Calculated properties

| crystal | symmetry | case | theory | remark | result |
|---|---|---|---|---|---|
| Mo₃VS₆Se₂ | Cm, monoclinic | neutral missing Se atom (Va_{Se}) (site 2 of 2), 24-atom supercell | HSE06+D3(BJ) | - | electronic density of states near the Fermi level (within about 0.4 eV) 0.202 states/eV per atom |
| LaCrOSe₂ | C2/m, monoclinic | Sn at the Cr position (Sn_{Cr}) (12-fold site), 1 in every 6 substituted | DFT (PBEsol) | - | electronic density of states near the Fermi level (within about 0.4 eV) 0.125 states/eV per atom; degree of spin polarisation around EF 20.64 %; M_tot per cell 14.29 μ_B; largest local magnetic moment (spin contribution) 2.873 μ_B |
| A15 Mo3Al | Pm-3n | Nb substituting for Al, 25% Nb | DFT (PBEsol) | doubtful: differences from other cells or methods may come from unequal k-meshes, smearings or other settings | electronic density of states near the Fermi level (within about 0.4 eV) 0.545 states/eV per atom |
| Ti₃Ta₂NbRu₆ | P4mm, tetragonal | - | TM | - | electronic density of states near the Fermi level (within about 0.4 eV) 1.022 states/eV per atom |
| CsCoS₂ | Immm, orthorhombic | Cl at the S position (Cl_{S}) (site 1 of 2), 1 in every 16 substituted | HSE06 hybrid DFT | - | electronic density of states near the Fermi level (within about 0.4 eV) 0.123 states/eV per atom; degree of spin polarisation around EF 47.89 %; M_tot per cell 29 μ_B; largest local magnetic moment (spin contribution) 2.750 μ_B |
| TaNb₂WS₈ | Pmm2, orthorhombic | - | rVV10 | - | electronic density of states near the Fermi level (within about 0.4 eV) 0.571 states/eV per atom |
| Ti₂TaZn₆ | P6/mmm, hexagonal | Au at the Zn position (Au_{Zn}), 1 in every 18 substituted | r2SCAN+SOC | - | electronic density of states near the Fermi level (within about 0.4 eV) 0.616 states/eV per atom |
| Ca₆Pt₅Au | Immm, orthorhombic | neutral O interstitial defect (Oᵢ), 24-atom supercell | r2SCAN meta-GGA | - | electronic density of states near the Fermi level (within about 0.4 eV) 0.227 states/eV per atom |